DFT results

r2SCAN predicts that ordered Mg$_{0.5}$Cd$_{0.5}$Se$_{0.5}$Te$_{0.5}$ [R3m, No. 160] has a crystal density of 4.627 g/cm3, an average nearest-neighbor distance of 2.685 Å, a cell length a of 4.429 Å, a unit-cell parameter c of 21.76 Å and an average nearest-neighbor distance at the 4-coordinate Cd site of 2.756 Å.
r²SCAN+SOC gives ordered Ta$_{0.5}$Nb$_{0.5}$W$_{3}$ [Cmmm, No. 65] a formation energy from the elements of -0.06 eV atom⁻¹.
r2SCAN gives In3Al2NAs4 [R3m] an average DOS within approximately ±0.2 eV of the Fermi level of 0.049 states/eV per atom.
r2SCAN gives antiperovskite Ti$_{3}$AlC a mean atomic volume of 14.5 Å^3/atom.
r²SCAN+rVV10 gives intermetallic InAg [P6$_{3}$/mmc, No. 194] an average DOS within approximately ±0.2 eV of the Fermi level of 0.406 states/eV per atom and a Fermi velocity averaged over the Fermi surface of 11.19 10⁵ m/s.
LAK gives InGa$_{4}$AlNSb$_{5}$ [Cm, No. 8] (remark: doubtful: it includes the strain energy of another functional's geometry) a formation energy from the elements of -0.15 eV atom⁻¹.
PBEsol predicts that Ta$_{2}$NbAsP$_{2}$ [Amm2, No. 38] (remark: doubtful) has a total EPC strength λ of 0.075 and an electron mean free path λ (300 K) of 26.87 nm.
r²SCAN+D3(BJ) predicts that SrCa$_{2}$SSe$_{2}$ [Immm, No. 71] (under biaxial strain of -1.2% in the (001) plane) has an average high-frequency dielectric constant of 4.845 and an isotropically averaged refractive index n(λ → ∞) of 2.201.